Relaxed structures from a DFT study of the reaction H2(g) + CH3* → H* + CH4(g) (exchange with a surface group; the molecule's H atom bonds to the surface group's C atom, and the rest of the molecule stays on the surface) at a surface In atom on otherwise clean InSb(110)

They can include metastable forms and reference structures, such as a clean host or a free molecule. Learned potentials proposed many of the starting structures, and made any amorphous part.

A slab (CH18In30Sb30), relaxed in r2SCAN+rVV10 with the first 24 atoms held:
79
Lattice="13.8336 0 0 0 13.0424 0 0 0 27.5" pbc="T T F"
H 0 1.01 6
H 4.611 1.01 6
H 9.222 1.01 6
H 2.306 3.898 6.024
H 6.917 3.898 6.024
H 11.528 3.898 6.024
H 0 7.532 6
H 4.611 7.532 6
H 9.222 7.532 6
H 2.306 10.419 6.024
H 6.917 10.419 6.024
H 11.528 10.419 6.024
In 0 0 7.429
In 4.611 0 7.429
In 9.222 0 7.429
Sb 2.306 4.891 7.429
Sb 6.917 4.891 7.429
Sb 11.528 4.891 7.429
In 0 6.521 7.429
In 4.611 6.521 7.429
In 9.222 6.521 7.429
Sb 2.306 11.412 7.429
Sb 6.917 11.412 7.429
Sb 11.528 11.412 7.429
In 2.306 3.15 9.661
In 6.916 3.163 9.682
In 11.53 3.164 9.686
In 2.317 9.687 9.687
In 6.913 9.678 9.678
In 11.524 9.686 9.683
Sb -0.001 1.524 9.766
Sb 4.615 1.525 9.764
Sb 9.223 1.537 9.753
Sb 4.612 8.043 9.772
Sb 9.223 8.049 9.763
Sb 0.003 8.062 9.753
Sb 2.311 4.772 11.978
Sb 6.92 4.761 12.025
Sb 11.527 4.763 12.035
In 9.22 6.407 12.043
In 13.83 6.401 12.013
Sb 2.312 11.265 12.05
Sb 6.932 11.274 12.023
Sb 11.514 11.29 12.024
In 0.003 12.907 12.035
In 4.623 12.904 12.03
In 9.217 12.941 12.029
In 4.625 6.405 12.059
Sb 4.654 1.533 14.317
Sb 13.82 1.542 14.32
Sb 9.188 1.569 14.312
In 2.326 3.116 14.273
Sb 0.002 8.114 14.268
Sb 9.209 8.056 14.341
In 11.509 3.187 14.414
In 6.902 3.272 14.45
Sb 4.635 7.98 14.381
In 2.383 9.684 14.436
In 6.877 9.695 14.396
In 11.504 9.723 14.403
In 9.197 5.912 16.149
In 13.646 6.015 16.078
In 0.001 12.425 16.095
In 4.621 12.424 16.107
In 9.216 12.451 16.083
Sb 2.402 4.939 16.445
In 4.908 6.483 16.785
Sb 6.929 11.049 16.905
Sb 2.306 11.062 16.929
Sb 11.518 11.067 16.911
Sb 6.929 4.516 16.978
Sb 11.497 4.507 16.955
H 2.132 3.846 17.727
H 0.344 8.16 18.144
H 3.559 8.179 18.457
H 0.044 7.658 18.608
C 4.532 7.698 18.551
H 5.303 8.463 18.644
H 4.544 7.061 19.435

A slab (CH18In30Sb30), relaxed in r2SCAN+rVV10 with the first 24 atoms held:
79
Lattice="13.8336 0 0 0 13.0424 0 0 0 27.5" pbc="T T F"
H 0 1.01 6
H 4.611 1.01 6
H 9.222 1.01 6
H 2.306 3.898 6.024
H 6.917 3.898 6.024
H 11.528 3.898 6.024
H 0 7.532 6
H 4.611 7.532 6
H 9.222 7.532 6
H 2.306 10.419 6.024
H 6.917 10.419 6.024
H 11.528 10.419 6.024
In 0 0 7.429
In 4.611 0 7.429
In 9.222 0 7.429
Sb 2.306 4.891 7.429
Sb 6.917 4.891 7.429
Sb 11.528 4.891 7.429
In 0 6.521 7.429
In 4.611 6.521 7.429
In 9.222 6.521 7.429
Sb 2.306 11.412 7.429
Sb 6.917 11.412 7.429
Sb 11.528 11.412 7.429
In 2.305 3.15 9.661
In 6.915 3.162 9.682
In 11.531 3.163 9.686
In 2.316 9.686 9.687
In 6.914 9.682 9.681
In 11.522 9.687 9.684
Sb -0.001 1.522 9.766
Sb 4.612 1.525 9.764
Sb 9.222 1.536 9.754
Sb 4.613 8.046 9.769
Sb 0.001 8.063 9.753
Sb 9.222 8.051 9.762
Sb 2.308 4.775 11.976
Sb 6.919 4.761 12.023
Sb 11.523 4.759 12.036
In 9.219 6.406 12.038
In 13.824 6.4 12.014
Sb 2.312 11.264 12.05
Sb 6.929 11.277 12.026
Sb 11.513 11.29 12.026
In 0.004 12.905 12.035
In 4.619 12.908 12.032
In 9.216 12.943 12.032
In 4.625 6.404 12.052
Sb 4.65 1.537 14.32
Sb 13.821 1.539 14.321
Sb 9.184 1.573 14.315
In 2.324 3.121 14.272
Sb 9.201 8.053 14.334
Sb 13.83 8.115 14.271
In 11.512 3.184 14.416
In 6.897 3.276 14.45
Sb 4.632 7.976 14.374
In 2.382 9.682 14.435
In 6.872 9.695 14.399
In 11.494 9.719 14.402
In 13.642 6.011 16.072
In 4.611 12.425 16.108
In 9.207 12.45 16.08
In 13.829 12.416 16.091
In 9.197 5.92 16.157
Sb 2.4 4.952 16.447
In 4.909 6.492 16.786
Sb 6.92 11.049 16.909
Sb 2.301 11.058 16.929
Sb 11.508 11.064 16.909
Sb 6.923 4.519 16.975
Sb 11.498 4.504 16.954
H 2.136 3.854 17.727
H 4.447 8.774 18.237
H 9.515 8.046 18.309
C 4.598 7.74 18.545
H 8.976 7.62 18.602
H 3.717 7.394 19.085
H 5.47 7.679 19.195

A slab (H14In30Sb30), relaxed in r2SCAN+rVV10 with the first 24 atoms held:
74
Lattice="13.8336 0 0 0 13.0424 0 0 0 27.5" pbc="T T F"
H 0 1.01 6
H 4.611 1.01 6
H 9.222 1.01 6
H 2.306 3.898 6.024
H 6.917 3.898 6.024
H 11.528 3.898 6.024
H 0 7.532 6
H 4.611 7.532 6
H 9.222 7.532 6
H 2.306 10.419 6.024
H 6.917 10.419 6.024
H 11.528 10.419 6.024
In 0 0 7.429
In 4.611 0 7.429
In 9.222 0 7.429
Sb 2.306 4.891 7.429
Sb 6.917 4.891 7.429
Sb 11.528 4.891 7.429
In 0 6.521 7.429
In 4.611 6.521 7.429
In 9.222 6.521 7.429
Sb 2.306 11.412 7.429
Sb 6.917 11.412 7.429
Sb 11.528 11.412 7.429
Sb 9.225 1.546 9.748
In 2.307 3.148 9.66
In 6.908 3.16 9.683
In 11.542 3.158 9.68
In 2.308 9.693 9.692
In 6.929 9.686 9.683
In 11.515 9.685 9.682
Sb 0.005 1.516 9.769
Sb 4.611 1.518 9.768
Sb 9.222 8.041 9.768
Sb -0.001 8.065 9.754
Sb 4.615 8.062 9.757
Sb 2.306 4.777 11.975
Sb 6.93 4.759 12.025
Sb 11.517 4.756 12.024
In 4.63 6.395 12.016
In 13.814 6.393 12.008
Sb 6.94 11.286 12.024
Sb 11.507 11.283 12.027
In 4.621 12.907 12.044
In 13.827 12.903 12.044
In 9.226 12.954 12.022
In 9.225 6.412 12.055
Sb 2.309 11.262 12.062
In 2.308 3.081 14.242
Sb 13.781 1.549 14.32
Sb 4.67 1.551 14.321
Sb 9.225 1.565 14.323
Sb 4.658 8.105 14.276
Sb 13.782 8.102 14.272
In 6.953 3.263 14.449
In 11.496 3.261 14.449
Sb 9.219 7.933 14.396
In 7.021 9.703 14.393
In 11.42 9.698 14.397
In 2.302 9.691 14.457
In 4.961 6.039 16.113
In 13.499 6.041 16.115
In 4.624 12.42 16.081
In 9.227 12.447 16.107
In 13.822 12.419 16.085
Sb 2.309 4.964 16.402
In 9.226 6.316 16.751
Sb 6.926 11.049 16.903
Sb 11.52 11.043 16.909
Sb 2.305 11.07 16.933
Sb 7.026 4.479 17.002
Sb 11.425 4.486 17
H 2.297 3.86 17.7
H 9.217 7.438 18.082
